Simulation summary

GGA-PBE gives the (110) surface of Zr2CN (space group P4/mmm, No. 123) (7.0 Å slab) a density of states N(E) averaged over approximately EF ± 0.2 eV of 0.289 states/eV per atom.
SevenNet-l3i5 (machine-learned potential) gives a Fe-on-Al substitution in AlIn3N4 (space group P-43m, No. 215) (substitution level 1/4) a substitution energy E_sub of 3.81 eV.
GGA-PBE predicts that a neutral Hf interstitial in anatase HfO2 (space group I41/amd) (30-atom cell) has a largest displacement of a host atom of 0.316 Å.
GGA-PBEsol gives a (11-20) film of ScB2 (about 8 Å thick, with Zr for the outermost Sc) a density of states N(E) averaged over approximately EF ± 0.2 eV of 0.460 states/eV per atom.